First-principles data

SrPdNiZn (R3m), (11-20) surface, 4.3 Å film by LDA => calculated band gap 0.00 eV
MgTiPt6 (P4/mmm), Nb substituting for Ti, 1 in 4 by SOGGA => DOS near E_F (about ±0.4 eV) 0.533 states/eV per atom
CaYSeS (R3m), (11-20) surface, 5.9 Å film by LDA => DOS near E_F (about ±0.2 eV) 0.576 states/eV per atom
BaZrP2 (R-3m, No. 166), neutral lithium at an interstitial site (Li_i), 28-atom host supercell by rev-vdW-DF2 (remark: doubtful: the average over energy may be far from the value at the Fermi level itself, and can even change the other way) => DOS near E_F (about ±0.4 eV) 0.209 states/eV per atom